Ca3RuO6 (space group R-3) by PBEsol+DMFT → highest long-lived on-site d-electron moment in the paramagnetic (PM) phase 2.011 Bohr magnetons, largest instantaneous d-shell magnetic moment 2.419 Bohr magnetons
Nb2Te (space group P4/nmm), sheet, 1 layer by rev-vdW-DF2 (remark: doubtful: it includes the strain energy of another functional's geometry) → ΔE_f -0.2 eV atom⁻¹